First-principles data

| crystal | symmetry | case | theory | remark | result |
|---|---|---|---|---|---|
| monoclinic HgAsP | #5 | - | HSE06 | - | DOS within ~0.2 eV of EF 0.233 states/eV per atom |
| tetragonal MoCo4Al5 | #123 | +2.4% biaxial strain in the (001) plane | optPBE-vdW | - | DOS within ~0.2 eV of EF 0.746 states/eV per atom; half-trace of the in-plane stress tensor (compression negative) 6.007 GPa |
| CsCl-type CoSi | Pm-3m | - | HSE06 | - | DOS within ~0.2 eV of EF 0.096 states/eV per atom; DOS spin polarization near EF 47.05 %; largest on-site spin moment 1.027 μ_B |
| rhombohedral MgLa2TaO6 | #148 | -3% biaxial strain in the (11-20) plane, other dimensions held | PBEsol | - | DOS within ~0.2 eV of EF 0.378 states/eV per atom; strain-induced change in total energy 28.51 meV atom⁻¹; half-trace of the in-plane stress tensor (compression negative) -12.79 GPa |
| tetragonal TaPd6Al | #123 | +2% uniaxial strain along [001] | LDA | - | DOS within ~0.2 eV of EF 0.123 states/eV per atom |
| hexagonal Lu2AsTe | #194 | - | PBEsol | - | DOS within ~0.2 eV of EF 0.413 states/eV per atom; polycrystalline shear modulus in the Voigt-Reuss-Hill approximation 51.26 GPa; E_Hill 126.8 GPa; elastic constant C11 131.4 GPa; elastic constant C12 47.12 GPa; elastic constant C13 57.99 GPa |
| orthorhombic W2Co3Ag3 | #38 | +0.75% shear strain between [100] and [001] | LDA | - | DOS within ~0.2 eV of EF 1.026 states/eV per atom |
| cubic PuPd3C | #221 | - | MS-PBEl | - | DOS within ~0.2 eV of EF 2.834 states/eV per atom; DOS spin polarization near EF 76.61 %; largest on-site spin moment 5.190 μ_B |
| cubic WGaBr6 | #216 | - | PBEsol+SOC | - | DOS within ~0.2 eV of EF 0.768 states/eV per atom |
| orthorhombic Ni5Sn | #65 | - | OFR2 | - | DOS within ~0.2 eV of EF 1.412 states/eV per atom |
| LaCuO3 | Pm-3m | at 4 GPa | PBEsol | - | DOS within ~0.2 eV of EF 0.219 states/eV per atom |
| tetragonal Zr2Ta3NbN2 | #99 | +1.6% biaxial strain in the (001) plane, other dimensions held | N12 | - | DOS within ~0.2 eV of EF 0.653 states/eV per atom |
| trigonal Ta2N | #162 | +1.2% uniaxial strain along [1-100] | HSE12 | - | DOS within ~0.2 eV of EF 0.237 states/eV per atom; strain-induced change in total energy 2.188 meV atom⁻¹; applied uniaxial stress (σ > 0 for tension) 4.859 GPa |
| hexagonal BiTe | #194 | - | LDA | doubtful | DOS within ~0.2 eV of EF 0.787 states/eV per atom; E − E_rocksalt 218.4 meV atom⁻¹ |
| VPt2SSe5 | P3m1 | on the lattice of TaPt2SSe5 | PBEsol | - | DOS within ~0.2 eV of EF 0.360 states/eV per atom; DOS spin polarization near EF 64.36 %; largest on-site spin moment 1.780 μ_B |
| MoNi3 | Pmmn | - | LDA | - | DOS within ~0.2 eV of EF 0.767 states/eV per atom |
| tetragonal CoTi3Cu4 | #99 | - | rSCAN | - | DOS within ~0.2 eV of EF 0.968 states/eV per atom |
| Co5Al | P-62m | at 4 GPa | LDA | - | DOS within ~0.2 eV of EF 1.336 states/eV per atom; DOS spin polarization near EF -57.44 %; largest on-site spin moment 1.314 μ_B |
| trigonal BaMgCu2P2 | #164 | -1.5% biaxial strain in the (10-10) plane | LDA | - | DOS within ~0.2 eV of EF 0.100 states/eV per atom |
| hexagonal Y3PdIn5 | #189 | - | LDA | - | DOS within ~0.2 eV of EF 0.313 states/eV per atom |
| monoclinic Ba3Ag2P4 | #12 | - | r2SCAN | doubtful | DOS within ~0.2 eV of EF 0.331 states/eV per atom |
| trigonal ScTi3Bi2P2 | #156 | - | WC | - | DOS within ~0.2 eV of EF 0.731 states/eV per atom |
| cubic LiYbRhSb | #216 | - | r2SCAN | - | DOS within ~0.2 eV of EF 2.098 states/eV per atom; mean Fermi velocity ⟨vF⟩ 0.986 10⁵ m/s; DOS spin polarization near EF -77.94 %; largest on-site spin moment 0.378 μ_B |
| A15 Nb3Si | - | +2.4% biaxial strain in the (111) plane, other dimensions held | rSCAN | - | DOS within ~0.2 eV of EF 1.325 states/eV per atom |
| D019 Ti3In | P63/mmc | -0.5% uniaxial strain along [1-100] | r2SCAN-L | - | DOS within ~0.2 eV of EF 0.942 states/eV per atom |
| SrCaN4 | C2 | - | vdW-DF3-opt1 | - | DOS within ~0.2 eV of EF 0.435 states/eV per atom |
| tetragonal FeCo2PtN | #123 | at 6 GPa | LDA | - | DOS within ~0.2 eV of EF 0.967 states/eV per atom; DOS spin polarization near EF -45.35 %; largest on-site spin moment 2.399 μ_B |
| tetragonal IrNi2Si6 | #139 | - | LDA | - | DOS within ~0.2 eV of EF 0.171 states/eV per atom |
| tetragonal Fe4Ni3 | #139 | -1.2% uniaxial strain along [001] | PBEsol | doubtful: the average over energy may be far from the value at the Fermi level itself, and can even change the other way | DOS within ~0.2 eV of EF 0.929 states/eV per atom; DOS spin polarization near EF -17.71 % |
| tetragonal ZrPd5Ga | #123 | -1% uniaxial strain along [001] | AM05 | - | DOS within ~0.2 eV of EF 0.175 states/eV per atom |
| TaHf2SSe5 | Cm | - | r2SCAN+D3(BJ) | - | DOS within ~0.2 eV of EF 0.324 states/eV per atom |
| rhombohedral Ta2Nb2VC5 | #160 | +0.75% biaxial strain in the (0001) plane | PBEsol | - | DOS within ~0.2 eV of EF 0.382 states/eV per atom; half-trace of the in-plane stress tensor (compression negative) 4.325 GPa |